Computed values

gas-phase dissociative electron attachment e⁻ + Si(NMe2)3(OEt) → Si(NMe2)3⁻ + OEt by ωB97M-V//ωB97X-D3(BJ) (remark: not checked against measurements; a structure keeps a stray imaginary mode) -> thermochemical threshold at 0 K 4.10 eV
gas-phase dissociative ionization e⁻ + ZnEt(OtBu) → Zn(OtBu) + C2H5⁺ + 2 e⁻ by B2GP-PLYP-D3(BJ)//ωB97X-D3(BJ) (remark: not checked against measurements) -> thermochemical threshold at 0 K 11.00 eV